First-principles data

Compound & Symmetry & Case & Functional & Remark & Result \\
\hline
Ca2AuP & R3m & - & DFT-PBEsol & doubtful: the gap is so narrow that the bands may be inverted & hole mass (harmonic mean over directions) 0.572 m_e \\
SnSSe & I2$_{1}$2$_{1}$2$_{1}$, orthorhombic & - & GLLB-SC & - & hole mass (harmonic mean over directions) 0.685 m_e \\
C$_{2}$H$_{6}$O$_{6}$ & P2$_{1}$/c, monoclinic & at p = 3 GPa & DFT (LDA) & - & hole mass (harmonic mean over directions) 1.638 m_e \\
Sc3InN4 & C2/c & +3% biaxial strain in the (001) plane & rev-vdW-DF2 & - & hole mass (harmonic mean over directions) 0.494 m_e \\
PbTl$_{2}$MoWO$_{8}$ & R3m, rhombohedral & - & DFT-r2SCAN & doubtful & hole mass (harmonic mean over directions) 1.672 m_e \\
F & I4/m & at 4 GPa & vdW-DF-cx & - & hole mass (harmonic mean over directions) 4.275 m_e \\
MgZnC$_{2}$N$_{4}$ & R$\bar{3}$m, rhombohedral & - & DFT-r2SCAN & - & hole mass (harmonic mean over directions) 1.277 m_e \\
Be$_{2}$Zn$_{2}$S$_{3}$Se & P3m1, trigonal & - & GLLB-SC & - & hole mass (harmonic mean over directions) 0.473 m_e \\
Mg$_{2}$HgZnTe$_{4}$ & R3m, rhombohedral & - & vdW-DF-cx & - & hole mass (harmonic mean over directions) 0.221 m_e \\
C$_{4}$H$_{10}$N$_{2}$O$_{2}$ & Pnma, orthorhombic & biaxially strained by +0.8% in the (100) plane & rVV10 & - & hole mass (harmonic mean over directions) 3.134 m_e; energy relative to the unstrained cell 0.184 meV/atom; mean in-plane stress, positive in tension 0.373 GPa \\
Ga7P2As3Sb2 & Cm & - & r2SCAN-L & - & hole mass (harmonic mean over directions) 0.238 m_e; median energy of the optical transitions 3.780 eV \\
C$_{6}$H$_{12}$N$_{2}$PdS$_{4}$ & P$\bar{1}$, triclinic & biaxially strained by -3% in the (100) plane & rVV10 & - & hole mass (harmonic mean over directions) 2.390 m_e; energy relative to the unstrained cell 0.948 meV/atom; mean in-plane stress, positive in tension -0.425 GPa \\
AuTlBr$_{4}$ & C2/m, monoclinic & - & SCAN & doubtful & hole mass (harmonic mean over directions) 1.274 m_e \\
La$_{2}$Zr$_{2}$O$_{7}$ & C2/m, monoclinic & under biaxial strain of +3% in the (001) plane, other dimensions fixed & DFT-PBEsol & doubtful & hole mass (harmonic mean over directions) 1.910 m_e \\
ZnGeIn2O5 & P3m1 & - & rev-vdW-DF2 & doubtful & hole mass (harmonic mean over directions) 1.615 m_e \\
C$_{2}$H$_{7}$N$_{3}$O$_{2}$ & P$\bar{1}$, triclinic & - & HISS & doubtful & hole mass (harmonic mean over directions) 3.167 m_e \\